Simulation summary

SevenNet-0 (machine-learned potential) gives K₂TlBr₃(001) surface [Immm] (13.9 Å thick film) a surface energy σ of 0.2 J/m².
SevenNet-l3i5 (machine-learned potential) gives SrAl₂Ge₂O₈(112̄0) surface [P3̄] (8.0 Å thick film) a surface energy σ of 1.2 J/m².
HSE06 hybrid DFT predicts that In₄GaTe₅(010) surface [Immm] (6.1 Å thick film) (remark: doubtful: it includes the strain energy of another functional's geometry) has a surface energy σ of 0.1 J/m².
r2SCAN+rVV10 predicts that ScNi₈P₂(001) surface [C2/m] (13.4 Å thick film) has a surface energy σ of 2.4 J/m².
DFT (PBEsol) predicts that MnFe₂Ni₂(110) surface [P4/mmm] (5.2 Å thick film) (remark: doubtful) has a surface energy σ of 2.8 J/m².
WC predicts that CoPd(101̄0) surface [P3̄m1] (4.6 Å thick film) (remark: doubtful: it includes the strain energy of another functional's geometry) has a surface energy σ of 2.3 J/m².
r2SCAN meta-GGA gives the (001) surface of KHSe3 [P-1] (12.6 Å film) (remark: doubtful: it includes the strain energy of another functional's geometry) a surface energy σ of 0.2 J/m².
HSEsol predicts that discandium carbide(112̄0) surface [P3̄m1] (11.5 Å thick film) (remark: doubtful: it includes the strain energy of another functional's geometry) has a surface energy σ of 1.8 J/m².
PET-MAD-S 1.6 (machine-learned potential) predicts that ScPdIn₂(110) surface [C2/m] (4.5 Å thick film) has a surface energy σ of 1.1 J/m².
DFT-LDA gives SrOs₂O₆(101̄1) surface [P3̄1m] (10.2 Å thick film) (remark: doubtful: it includes the strain energy of another functional's geometry) a surface energy σ of 1.1 J/m².
DFT (PBEsol) gives Ca₂ScPd₃(101) surface [P4/mmm] (9.6 Å thick film) a surface energy σ of 1.3 J/m².
mBEEF gives the (100) surface of BaMgS2 [Pmmn] (12.5 Å film) (remark: doubtful: it includes the strain energy of another functional's geometry) a surface energy σ of 0.6 J/m².
r2SCAN meta-GGA predicts that Ba₃SnN(112̄0) surface [P6₃/mmc] (11.3 Å thick film) has a surface energy σ of 0.5 J/m².
HSE06 hybrid DFT gives MgZr₂Pt(110) surface [P4mm] (9.4 Å thick film) (remark: doubtful: it includes the strain energy of another functional's geometry) a surface energy σ of 1.6 J/m².
DFT (PBEsol) gives In₃NSb₂(100) surface [I4̄m2] (8.4 Å thick film) a surface energy σ of 0.3 J/m².
DFT-LDA predicts that BaSr₂In₃(101) surface [P4/mmm] (7.7 Å thick film) (remark: doubtful: it includes the strain energy of another functional's geometry) has a surface energy σ of 0.7 J/m².
DFT-LDA predicts that Hf₂PtNiSi₂(112̄0) surface [R3m] (10.4 Å thick film) (remark: doubtful: it includes the strain energy of another functional's geometry) has a surface energy σ of 2.4 J/m².
SOGGA gives MgSc₂Au₄In(112̄0) surface [R3̄m] (9.4 Å thick film) (remark: doubtful: it includes the strain energy of another functional's geometry) a surface energy σ of 1.3 J/m².
MS-B86bl gives the (11-20) surface of BaCa2Mg2In2 [R-3m] (12.7 Å film) (remark: doubtful: it includes the strain energy of another functional's geometry) a surface energy σ of 0.7 J/m².
r2SCAN+SOC gives the (11-20) surface of InAsF6 [R-3] (15.2 Å film) (remark: doubtful: it includes the strain energy of another functional's geometry) a surface energy σ of 0.1 J/m².
vdW-DF-C09 gives BaYCuSe₃(010) surface [P2₁/m] (4.1 Å thick film) (remark: doubtful: it includes the strain energy of another functional's geometry) a surface energy σ of 0.8 J/m².
DFT (PBEsol) gives the (110) surface of MgNbOsGa [F-43m] (15.5 Å film) a surface energy σ of 2.0 J/m².
r2SCAN meta-GGA gives ScMoO₂(101̄0) surface [R3̄m] (4.4 Å thick film) (remark: doubtful: it includes the strain energy of another functional's geometry) a surface energy σ of 1.2 J/m².
HSE12s gives the (11-20) surface of YAgAl [P-6m2] (6.9 Å film) (remark: doubtful: it includes the strain energy of another functional's geometry) a surface energy σ of 1.3 J/m².
HSE06 hybrid DFT predicts that Pd₅AuIn₆(001) surface [P2/m] (14.0 Å thick film) (remark: doubtful: it includes the strain energy of another functional's geometry) has a surface energy σ of 0.8 J/m².
EAM (force field) predicts that Ta₅Pt(010) surface [Cmmm] (20.2 Å thick film) has a surface energy σ of 2.1 J/m².
r2SCAN meta-GGA gives Mg₂ScSn₃(100) surface [Cmmm] (6.7 Å thick film) a surface energy σ of 0.7 J/m².
r2SCAN meta-GGA gives the (010) surface of Nb2Co3Ag [Ama2] (8.3 Å film) a surface energy σ of 2.1 J/m².
HSE12 gives La₂Ni₃Si₂(001) surface [C2/m] (11.9 Å thick film) (remark: doubtful: it includes the strain energy of another functional's geometry) a surface energy σ of 1.3 J/m².
PBEsol+D3 predicts that Ca₂LaSbO₆(001) surface [P2₁/c] (4.1 Å thick film) (remark: doubtful: it includes the strain energy of another functional's geometry) has a surface energy σ of 1.8 J/m².
HSEsol gives the (001) surface of LaGa3 [C2/m] (6.9 Å film) (remark: doubtful: it includes the strain energy of another functional's geometry) a surface energy σ of 1.2 J/m².
r2SCAN meta-GGA predicts that the (11-20) surface of FrZnBi [P-6m2] (4.7 Å film) has a surface energy σ of 0.2 J/m².